Calculated properties

LaAuCuGa (space group R3m, No. 160), on the lattice of LaNiCuGa by r2SCAN → computed band gap 0.00 eV
IrPdO4 (space group Cmmm, No. 65), +2.25% biaxial strain in the (001) plane by MS2 → computed band gap 0.00 eV
V2MoO8 (space group Cmm2), -0.75% uniaxial strain along [010] by evGW0@r2SCAN → computed band gap 2.58 eV
In4Ga2As3PSb2 (space group P1, No. 1) by PBEsol → computed band gap 0.00 eV